compound; symmetry; system; method; result
Cs6Ge2O7; P21/c; -; r2SCAN meta-GGA; V/N 23.4 Å³ per atom
SrPtSi2; Cmcm; (150) surface; r2SCAN+rVV10; surface energy γ 1.16 J/m²